Compound, Case, Method, Remark, Result
bare W(110), "reaction HfCp(NMe2)3 → C11H22HfN3* + H* (by C-H scission; HfCp(NMe2)3 = (cyclopentadienyl)tris(dimethylamido)hafnium) at a full inhibitor layer of 1-octanethiol (bound by OctSH → C8H17S* + ½ H2; 6.1 per nm²), 1.48 nm² cell, gas at 10 Pa", transition-state theory on rev-vdW-DF2//r2SCAN+rVV10, "not checked against measurements; from a constrained structure, not a true saddle; the inhibitors move aside, over an unknown barrier; with estimated vibrations", log10(k/s⁻¹) from the adsorbed state at 250 °C -125.2
"methylated amorphous SiO2 (a model of SiOCH), with 2.8 Si-CH3 and 1.4 OH per nm²", "reaction Ru(tmm)(CO)3 → Ru(tmm)(CO)2* + CO (Ru(tmm)(CO)3 = tricarbonyl(trimethylenemethane)ruthenium) at a full inhibitor layer of 1,3-diisopropylimidazol-2-ylidene (bound by IiPr + H* → C9H17N2*; 0.7 per nm²), 1.45 nm² cell, gas at 10 Pa", transition-state theory on optB88-vdW//r2SCAN+rVV10, "not checked against measurements; from a constrained structure, not a true saddle; one patch of a glass that a learned potential made; the slab may have a lower form; with estimated vibrations", log10(k/s⁻¹) from the adsorbed state at 250 °C -11.4
a-HfO2 (6.7 OH/nm²), "reaction O-H* + Hf(NMe2)4 → O-Hf(NMe2)3* + HNMe2 (Hf(NMe2)4 = tetrakis(dimethylamido)hafnium) at a full inhibitor layer of phenylphosphonic acid (bound by PhPO3H2 + OH* → PC6H5O3* + H* + H2O; 3.3 per nm²), in-plane cell area 1.19 nm², pressure of the gas 10 Pa", transition-state theory on optB88-vdW//r2SCAN+rVV10, not checked against measurements; a lower path may exist; one patch of a glass that a learned potential made; with estimated vibrations, log10(k/s⁻¹) from the adsorbed state at 250 °C -15.5
clean copper (111) surface, "reaction Ta(NtBu)(NMe2)3 → C10H26N4Ta* + H* (by C-H scission; Ta(NtBu)(NMe2)3 = (tert-butylimido)tris(dimethylamido)tantalum) at a full inhibitor layer of butanethiol (bound by BuSH → C4H9S* + ½ H2; 6.1 per nm²), in-plane cell area 1.48 nm², pressure of the gas 10 Pa", transition-state theory on optB88-vdW//r2SCAN+rVV10, "not checked against measurements; a surface atom is drawn up, over an unknown barrier; from a constrained structure, not a true saddle; with estimated vibrations", log10(k/s⁻¹) from the adsorbed state at 250 °C -23.6
clean ruthenium (0001) surface, "reaction Hf(NMe2)4 → Hf(NMe2)3* + NMe2* (Hf(NMe2)4 = tetrakis(dimethylamido)hafnium) at a full inhibitor layer of CF3C2H4SH (bound by CF3C2H4SH → C3H4SF3* + ½ H2; 5.7 per nm²), in-plane cell area 1.57 nm², pressure of the gas 10 Pa", transition-state theory on rev-vdW-DF2//r2SCAN+rVV10, "not checked against measurements; a surface atom is drawn up, over an unknown barrier; from a constrained structure, not a true saddle; the inhibitors move aside, over an unknown barrier; with estimated vibrations", log10(k/s⁻¹) from the adsorbed state at 250 °C -63.0
a-Al2O3 (7.2 OH/nm²), "reaction O-[C6H12BO2]* + MoO2Cl2 → O-MoOCl2(O[C6H12BO2])* at a full inhibitor layer of pinacolborane (bound by HBpin + H* → BC6H12O2* + H2; 2.7 per nm²), less one molecule per cell,, in-plane cell area 1.11 nm², pressure of the gas 10 Pa", transition-state theory on optB88-vdW//r2SCAN+rVV10, not checked against measurements; one patch of a glass that a learned potential made; the slab has a lower form; with estimated vibrations, log10(k/s⁻¹) from the adsorbed state at 400 °C -2.2
pristine TiN(100), "reaction MoO2Cl2 → MoO2Cl* + Cl* at a full inhibitor layer of isopropanol (bound by iPrOH → C3H7O* + ½ H2; 5.0 per nm²), in-plane cell area 1.78 nm², pressure of the gas 10 Pa", transition-state theory on rev-vdW-DF2//r2SCAN+rVV10, "not checked against measurements; from a constrained structure, not a true saddle; its electronic state is in doubt; the adsorbed precursor is ionized, so this holds only at about one per cell; the top may be a constrained point on the way into the layer; with estimated vibrations", log10(k/s⁻¹) from the adsorbed state at 400 °C 2.9
a-Si3N4 surface bearing 4.3 NH2 groups and 4.3 NH groups per nm², "reaction N-H* + Hf(NMe2)4 → N-Hf(NMe2)3* + HNMe2 (Hf(NMe2)4 = tetrakis(dimethylamido)hafnium) at a full inhibitor layer of octylphosphonic acid (bound by OctPO3H2 + NH2* → PC8H18O3* + NH3; 4.3 per nm²), less one molecule per cell,, in-plane cell area 1.16 nm², pressure of the gas 10 Pa", transition-state theory on HSE06-D3(BJ)//r2SCAN+rVV10, "not checked against measurements; from a constrained structure, not a true saddle; its edge-sharing tetrahedra may be unusually reactive; one patch of a glass that a learned potential made; the reference layer relaxed to a lower form; the slab has a lower form; with estimated vibrations", log10(k/s⁻¹) from the adsorbed state at 250 °C -42.9
amorphous TiO2 with 4.1 OH per nm², "reaction O-[C5H13O2Si]* + HfCl4 → O-HfCl3* + [C5H13O2Si]Cl* at a full inhibitor layer of trimethoxy(propyl)silane (bound by Si(nPr)(OMe)3 + H* → SiC5H13O2* + CH4O; 2.0 per nm²), 1.46 nm² cell, gas at 10 Pa", transition-state theory on rev-vdW-DF2//r2SCAN+rVV10, "not checked against measurements; from a constrained structure, not a true saddle; one patch of a glass that a learned potential made; the top may be a constrained point on the way into the layer; with estimated vibrations", log10(k/s⁻¹) from the adsorbed state at 250 °C 4.1